nitrogen substituting for oxygen in amorphous InGaZnO4 with a low density of 5.24 g/cm³, charge -1, as a nitride ion, with N bonded to Ga at 1.91 Å, Zn at 1.92 Å, In at 2.16 Å, In at 2.46 Å by r2SCAN meta-GGA (remark: a learned potential made the glass) => harmonic wavenumber of the highest localised defect vibration (host immobilised) 641 cm-1, Bader charge of that N -1.53 e